Simulation summary

We ran r2SCAN-D4//ωB97X-D3(BJ) on the gas-phase dissociation Zr(NH2)2(NMe2) → Zr(NH2)(NMe2) + NH2 (remark: not checked against measurements; a ground state's spin is unsure) and found that its BDE(0 K) is 4.38 eV.